Computed values

NbV2B6 (R-3m) | rSCAN | calculated band gap E_g: 0.00 eV
CuAgCdSiS2Te2 (C2) | HSE | E_mix (ref. Cu2CdSiS2Te2 and Ag2CdSiS2Te2, both Fmm2): 0.707 meV/atom
Ti2Ge (P4/nmm) | TM | density of states N(E) averaged over approximately E_F ± 0.4 eV: 0.893 states/eV per atom
Cu4Zn3 (R-3), Al(Zn) defect, 1-in-12 replacement | WC (remark: doubtful: it includes the strain energy of another functional's geometry) | substitutional energy: -0.41 eV
Y9Al3S2O (P-3m1) | SevenNet-0 (machine-learned potential) | ω_max(Γ) of the simulation cell: 363.5 1/cm
YHOS (P21/m), (010) surface, 9.7 Å film | r²SCAN | calculated direct gap E_g,dir: 3.375 eV
Hf5Zr2N2 (C2/m) | GGA-PBEsol | density of states N(E) averaged over approximately E_F ± 0.2 eV: 0.882 states/eV per atom | Hill-averaged shear modulus G_H: 62.11 GPa | aggregate Young's modulus Y (VRH): 163.0 GPa | Poisson's ratio from the Hill-averaged bulk and shear moduli: 0.312 | speed of sound (longitudinal, polycrystalline): 4.440 km s⁻¹ | transverse wave speed c_T in a polycrystalline solid: 2.321 km s⁻¹
CaMg3La2Pt4 (C222) | SCAN+rVV10 | heat of formation: -1.02 eV per atom